Computed values

crystal  symmetry  system  theory  remark  result
tetragonal GaAlSb2  P-4m2, #115  K incorporated on the Al sublattice, ordered phase of the alloy  DD-RSH-CAM  spin-orbit coupling matters here, and is left out; may be too deep  transition level above valence band (0/-1) 0.35 eV; transition level below conduction band (0/-1) 0.81 eV; transition level above valence band (-1/-2) 0.59 eV; transition level below conduction band (-1/-2) 0.57 eV
MgO  Fm-3m  B on Mg's site next to Sc on Mg's site, charge +1, spin 1/2, about Cs symmetry, nucleus: Sc with 6 O at 2.04 to 2.19 Å, part of the defect, 3.45 Å from the atom with the most spin  PBEsol on HSE06 geometries  not checked against measurements; the sign means little, as η is near 1  quadrupole coupling eQVzz/h of ⁴⁵Sc 10.8 MHz
orthorhombic YCoGe2  Cmcm, #63  Fuchs–Sondheimer p = 0, no grain-boundary scattering, averaged over orientations  r2SCAN + a Boltzmann size-effect model  not checked against measurements; its bulk resistivity comes from a calculation that missed its lab check  thin-film resistivity at 295 K (5 nm thick) 50.1 μΩ cm; thin-film resistivity at 295 K (10 nm thick) 39.8 μΩ cm; thin-film resistivity at 295 K (20 nm thick) 34.5 μΩ cm; thin-film resistivity at 295 K (50 nm thick) 31.6 μΩ cm
amorphous In-Zn oxide (In:Zn = 1:2)  -  In atom (bonded to 5 O; to 6 O without the defect; 2.50 Å from the defect) at an O vacancy holding one H (charge +1; as H on metal; the missing O was bonded to 2 In and 2 Zn; nearest metals Zn at 2.0 Å, In at 2.1 Å, Zn at 2.1 Å, In at 2.5 Å and Zn at 2.9 Å)  LAK on r2SCAN geometries  such values missed their lab check, which had only other elements; a learned potential made the glass  quadrupole coupling C_Q of ¹¹⁵In 260 MHz
β-Si3N4  -  complex of C incorporated on the Si sublattice and Ti incorporated on the Si sublattice, M_tot = 0 μ_B at q = -2, M_tot = 1 μ_B at q = -3, metastable state at q = -3  DD-r2SCAN  the spin is unsure; such barriers missed their lab check, and real ones can be far lower  classical capture barrier from the configuration-coordinate curves (electron capture at charge -2) 0.18 eV; Marcus capture barrier (electron capture at charge -2) 0.17 eV
the gas-phase ligand exchange MoOCl4 + GeH4 → MoH(O)Cl3 + GeH3Cl  -  -  transition-state theory with Eckart tunneling on ωB97M-V//ωB97X-D3(BJ)  not checked against measurements  log10 of the rate constant in cm³ molecule⁻¹ s⁻¹ (100 °C, high-pressure limit) -25.7; log10 of the rate constant in cm³ molecule⁻¹ s⁻¹ (200 °C, high-pressure limit) -23.0; log10 of the rate constant in cm³ molecule⁻¹ s⁻¹ (300 °C, high-pressure limit) -21.2; log10 of the rate constant in cm³ molecule⁻¹ s⁻¹ (400 °C, high-pressure limit) -20.0
reaction Ru(EtCp)2* + O* → Ru(cyclo[C(CH2CH2)CHCHCHCH])(EtCp)* + OH* on Ru(10-11)  -  -  harmonic transition-state theory on RPBE//rev-vdW-DF2  an adsorbate's ring lies on the surface, and has nearly left its metal  log10 of the backward rate constant in s⁻¹ (300 °C, per site at unit coverages) -11.2
aqueous cleavage of the Si-O bond of SiF-O at a corner of the cage Si4O6, whose other corners bear H (a cluster model of SiO2) by water (helped by H3PO4)  -  3 added explicit waters, c(etchant) = 1 mol/L, along the associative path  ωB97M-V/SMD//B3LYP-D4  this method missed its lab check  electronic energy of the reactant complex relative to the separated reactants -32.8 kJ/mol; electronic energy of the first transition state relative to the separated reactants (Si-O forms) -24.7 kJ/mol; electronic energy of the first intermediate relative to the separated reactants (adduct) -41.2 kJ/mol; electronic energy of the second transition state relative to the separated reactants (2 H transfers) -19.0 kJ/mol; electronic energy of the second intermediate relative to the separated reactants (adduct) -39.9 kJ/mol; electronic energy of the third transition state relative to the separated reactants (Si-O breaks and H transfer) -26.8 kJ/mol